| Crystal | Symmetry | Case | Theory | Remark | Ag site-projected magnetic moment inside the PAW augmentation sphere, defect charge -1 [μB] |
|---|---|---|---|---|---|
| GaAl$_7$N$_8$ | #8 | Ag$_{\mathrm{Al}}$ center, ordered compound, not a random alloy, Wyckoff site 2a, 4 × N at d$_{avg}$ = 1.90 Å | DFT-r2SCAN | the spin is unsure | 0.28 |